Computed values

| formula | space group | method | theoretical VBM–CBM gap [eV] |
|---|---|---|---|
| B₂Sc₃N₅ | #160 | PBEsol | 2.1 |